First-principles data

α-cristobalite SiO2(101) slab terminated with F at an areal density of 4.9 nm⁻², etch step (*O)3SiF + CH3F(g) → (*O)2SiF2 + *OCH3 (CH3F breaking the Si-O back bond), 1.63 nm² supercell / HSE06-D3(BJ)//r2SCAN+rVV10 with a CCSD(T) cluster correction (remark: not checked against measurements) / adsorption energy before reaction (negative if bound) -0.24 eV / reaction energy (from the separated reactants to the product) 0.21 eV
reaction Co(tmeda)Cl* → CoCl* + tmeda* on Si-terminated CoSi2(111), tmeda: tetramethylethylenediamine / RPBE//rev-vdW-DF2 (remark: only an estimate, as no saddle converged) / activation barrier from the adsorbed reactant 0.13 eV
amorphous InGaZnO4 generated with a cooling rate of 270 K/ps, Ga atom (with a share of the trapped electrons; neighbours O at 1.84, 1.97 and 1.98 Å; nearest metal In at 2.93 Å; 1.61 Å from the defect) at an O vacancy (charge 0; the missing O was bonded to 1 In, 1 Ga and 1 Zn; nearest metals Ga at 1.6 Å, In at 2.4 Å, Zn at 2.5 Å, Zn at 2.8 Å and In at 3.0 Å) / LAK on r2SCAN geometries (remark: such values missed their lab check; a learned potential made the glass; it may ionize in a larger cell) / quadrupole coupling C_Q of ⁷¹Ga -18.7 MHz / field-gradient asymmetry η 0.50
wurtzite gallium nitride (P6_3mc), arsenic on the nitrogen site, charge +1, spin 1/2, about C1 symmetry, nucleus: Ga with 4 N at 1.96 to 1.97 Å, 3.27 Å from the atom with the most spin / DD-PBE0 on HSE06 geometries / net spin on the atom (in its Voronoi cell) -0.001 electrons
slab model of the orthorhombic Pca21 ZrO2 (001) surface (free-standing, 4 cation layers), polar axis [001], coverage of 2 H2O per 27 Å² on each face, with 1 H⁺ per 27 Å² shifted from the positive face to the negative face / HSE06 on r2SCAN+rVV10 geometries (remark: this method missed its lab check; sensitive to the arrangement of H; the k-mesh can miss a band edge) / ionisation energy (from the bulk band edge, polarization's positive face) 6.86 eV / ionisation energy (from the bulk band edge, polarization's negative face) 6.39 eV
layered hexagonal (held flat) Al0.75Sc0.25N with Be on 4.17% of the cation sites and O on 4.17% of the anion sites, stress-free, one quasi-random Al34Sc12Be2N46O2 cell / LDA (remark: not checked against measurements) / energy relative to the wurtzite phase 76.1 meV per formula unit
alpha-Al2O3 (R-3c), C on Al's site next to a vacancy of Al, charge -1, spin 1/2, about C1 symmetry, nucleus: Al with 6 O at 1.83 to 1.98 Å, 1.93 Å from the atom with the most spin / r2SCAN on HSE06 geometries / quadrupole coupling eQVzz/h of ²⁷Al 7.27 MHz / net spin on the atom (in its Voronoi cell) -0.005 electrons
bare Si(100), with buckled dimers (p(2×2)), surface Si atom (bonded to 3 Si, and to O of the adsorbate; 0.4 Å below the adsorbate-free surface's top heavy atom; one of 2 alike) beside intact adsorbed SO2, coverage 0.85 per nm² / PBEsol ΔSCF on r2SCAN+rVV10 geometries (remark: its lab check passed, but had no case like this) / core-level Si 2p3/2 binding energy (from the vacuum level of the adsorbate-free surface, calibrated to one measured line) 104.90 eV / core-level Si 2p3/2 binding-energy shift (relative to the substrate's own line) 0.56 eV